DFT results

When the MoF₆* + H* → MoF₅* + HF* step on the (110) facet of tetragonal-phase MoSi₂ with Mo/Si termination is calculated with r2SCAN+rVV10//rev-vdW-DF2 (remark: the same calculation in rev-vdW-DF2 missed its lab check; the saddle is only one stage's, and another may be higher; a lower path, on which other bonds change too, may exist; DFT didn't follow the whole path; the saddle is mainly another motion than the bond's breaking), the activation barrier from the separately adsorbed reactants is 1.40 eV. We ran r2SCAN+rVV10//rev-vdW-DF2 on the reaction Ru(C2H5)Cp(CO)2* + O* → Ru(C2H4)Cp(CO)2* + OH* on Ru(0001) precovered with 7.5 O per nm² (1.59 nm² cell) (remark: the same calculation in rev-vdW-DF2 missed its lab check on clean surfaces' barriers; an adsorbed state may be short-lived) and found that its activation barrier from the separately adsorbed reactants is 1.86 eV. When the reaction Al(C2H5)3* + ZrF4* → Al(C2H5)3F* + ZrF3* on Al-terminated D023-ZrAl3(110) is calculated with r2SCAN+rVV10//rev-vdW-DF2 (remark: the same calculation in rev-vdW-DF2 missed its lab check; the barrier may be too low, as DFT didn't follow the whole path), the activation barrier from the separately adsorbed reactants is 1.72 eV. When the reaction Ru(C2H5)Cl3* + H* → RuCl3* + C2H6* on Al/Ru-terminated RuAl(110) is calculated with RPBE//rev-vdW-DF2 (remark: the saddle is only one stage's, and another may be higher; DFT didn't follow the whole path), the activation barrier from the separately adsorbed reactants is 0.74 eV. We ran RPBE//rev-vdW-DF2 on the reaction Si3H8* + Cl* → SiH3SiH2SiH2* + HCl* on Si-terminated tetragonal WSi2(112) precovered with 8.0 Cl per nm² (1.24 nm² cell) (remark: the surface itself rearranges; the layer rearranges into a lower form than its reference; the layer has a lower arrangement that the search missed; the barrier may be too high, as the path starts above the reactants' lowest state; the layer rearranges into a higher form than its reference, and a lower one may exist; may include a further rebuilding of the surface) and found that its activation barrier from the separately adsorbed reactants is 2.71 eV and its reverse activation barrier from the separately adsorbed products is 1.81 eV. We ran rev-vdW-DF2 on the reaction HfI4* + H* → HfI3* + HI* on Si-terminated HfSi(210) (axes b < c < a) (remark: this method missed its lab check) and found that its activation barrier from the separately adsorbed reactants is 1.98 eV. We ran r2SCAN+rVV10//rev-vdW-DF2 on the elementary step NH₃(ads) + I(ads) → NH₂(ads) + HI(ads) on NiSi(010) (Ni/Si termination, axes b < a < c) (remark: the same calculation in rev-vdW-DF2 missed its lab check) and found that its activation barrier from the separately adsorbed reactants is 1.72 eV. When the reaction H2O* + O* → 2 OH* on Ru/Si-terminated CsCl-type RuSi(110) precovered with 14.4 Si per nm² (0.97 nm² cell) is calculated with optB88-vdW//rev-vdW-DF2 (remark: the same calculation in rev-vdW-DF2 missed its lab check on clean surfaces' barriers; the surface itself rearranges), the activation barrier from the separately adsorbed reactants is 0.36 eV. When the reaction Ni(CH2CHCH2)(Cp)* + H* → Ni(Cp)* + CH3CHCH2* on Al-terminated Ni2Al3(10-11) is calculated with rev-vdW-DF2 (remark: this method missed its lab check; only an estimate, as no saddle converged), the activation barrier from the separately adsorbed reactants is 1.12 eV. We ran r2SCAN+rVV10//rev-vdW-DF2 on the surface step MoI₄* + H* → MoI₃* + HI* on the Si-terminated Mo₃Si(110) surface carrying 14.8 preadsorbed H per nm² (1.35 nm² cell) (remark: the same calculation in rev-vdW-DF2 missed its lab check on clean surfaces' barriers; the layer rearranges into a higher form than its reference, and a lower one may exist; an adsorbed state may be short-lived; the barrier may be far too high, as the path may not begin at the reactant's lowest pose; only an estimate, as no saddle converged) and found that its activation barrier from the separately adsorbed reactants is 2.66 eV. We ran RPBE//rev-vdW-DF2 on the reaction Ni(tmeda)Cl* + AlH3Cl* → NiH(tmeda)Cl* + AlH2Cl* on Al-terminated NiAl(100) (tmeda: tetramethylethylenediamine) and found that its activation barrier from the separately adsorbed reactants is 0.36 eV. When the reaction CH2CH* + O* → C2H2* + OH* on Ir(100) is calculated with optB88-vdW//rev-vdW-DF2 (remark: the same calculation in rev-vdW-DF2 missed its lab check), the activation barrier from the separately adsorbed reactants is 0.89 eV. When the reaction MoCp2Cl2* + H* → MoCp2Cl* + HCl* on Mo(110) precovered with 11.4 H per nm² (1.75 nm² cell) is calculated with optB88-vdW//rev-vdW-DF2 (remark: the same calculation in rev-vdW-DF2 missed its lab check on clean surfaces' barriers; an adsorbed state may be short-lived; a lower path, on which other bonds change too, may exist; only an estimate, as no saddle converged), the activation barrier from the separately adsorbed reactants is 3.18 eV. When the reaction NbBr5* + H* → NbBr4* + HBr* on Si-terminated NbSi2(10-12) precovered with 9.8 H per nm² (1.53 nm² cell) is calculated with rev-vdW-DF2 (remark: this method missed its lab check on clean surfaces' barriers; the surface itself rearranges; the layer rearranges into a higher form than its reference, and a lower one may exist; it may split as it lands; the barrier may be too high, as the path starts above the reactants' lowest state; the saddle has no imaginary mode on a rigid slab), the activation barrier from the separately adsorbed reactants is 1.79 eV. We ran optB88-vdW//rev-vdW-DF2 on the reaction Al(CH₃CH(CH₂)CH₃)3* + CuCl* → Al(CH₃CH(CH₂)CH₃)3Cl* + Cu* on Al/Cu-terminated η2-CuAl(001) (axes b < c < a) (remark: the same calculation in rev-vdW-DF2 missed its lab check; a pose with a barely broken bond is lower; only an estimate, as no saddle converged) and found that its activation barrier from the separately adsorbed reactants is 1.66 eV. When RhCl(CO)₂* + Si* → Rh(CO)₂* + SiCl* on Rh(211) predosed to 3.7 Si per nm² (1.07 nm² cell) is calculated with RPBE//rev-vdW-DF2 (remark: a bond is so stretched that an adsorbate may be little more than its pieces; a ligand is bound by another atom than usual; an adsorbed state may be short-lived; it may split as it lands), the activation barrier from the separately adsorbed reactants is 0.69 eV. When the reaction TiI4* + Al* → TiI3* + AlI* on Al-terminated γ-TiAl(110) precovered with 17.5 Al per nm² (1.37 nm² cell) is calculated with RPBE//rev-vdW-DF2 (remark: an adsorbed state may be short-lived; it may split as it lands), the activation barrier from the separately adsorbed reactants is 0.25 eV. We ran r2SCAN+rVV10//rev-vdW-DF2 on the reaction HI* + O* → OH* + I* on Si-terminated Mo₅Si₃(110) (remark: the same calculation in rev-vdW-DF2 missed its lab check) and found that its activation barrier from the separately adsorbed reactants is 0.26 eV. We ran r2SCAN+rVV10//rev-vdW-DF2 on the reaction Hf(MeCp)(NH)* + H* → Hf(NH)* + MeCpH* on Hf/N-terminated HfN(100) (MeCpH: 1-methylcyclopentadiene) (remark: the same calculation in rev-vdW-DF2 missed its lab check; the saddle is only one stage's, and another may be higher; a lower path, on which other bonds change too, may exist; DFT didn't follow the whole path) and found that its activation barrier from the separately adsorbed reactants is 2.36 eV. We ran r2SCAN+rVV10//rev-vdW-DF2 on the reaction Zr(CH3O)(MeCp)2(CH3)* + H* → Zr(CH3O)(MeCp)(CH3)* + MeCpH* on Si-terminated ZrSi2(021) (axes c < a < b) (MeCpH: 1-methylcyclopentadiene) (remark: the same calculation in rev-vdW-DF2 missed its lab check; the path may rise further; only an estimate, as no saddle converged) and found that its activation barrier from the separately adsorbed reactants is 2.50 eV. When the surface reaction TiCl₄* + SiH₃* ⟶ TiCl₃* + SiH₃Cl* on the Si/Ti-terminated Ti₅Si₃(0001) slab is calculated with rev-vdW-DF2 (remark: this method missed its lab check; the program warned about an electronic state; a much lower path may exist; only an estimate, as no saddle converged; further bonds break past the saddle), the activation barrier from the separately adsorbed reactants is 3.04 eV. When the surface reaction N₂H₄(ads) + I(ads) → NH₂NH(ads) + HI(ads) on Mo/N-terminated β-Mo₂N(001) is calculated with r2SCAN+rVV10//rev-vdW-DF2 (remark: the same calculation in rev-vdW-DF2 missed its lab check), the activation barrier from the separately adsorbed reactants is 2.17 eV. We ran r2SCAN+rVV10//rev-vdW-DF2 on the reaction CNC(CH3)NC* + O* → CNC(CH2)NC* + OH* on Ni(111) (remark: the same calculation in rev-vdW-DF2 missed its lab check) and found that its activation barrier from the separately adsorbed reactants is 1.25 eV. We ran rev-vdW-DF2 on the reaction SiH4* + Cl* → SiH3* + HCl* on Si-terminated PtSi(011) (axes b < a < c) precovered with 6.3 Cl per nm² (1.58 nm² cell) (remark: this method missed its lab check on clean surfaces' barriers; the layer rearranges into a higher form than its reference, and a lower one may exist; only an estimate, as no saddle converged) and found that its activation barrier from the separately adsorbed reactants is 0.70 eV.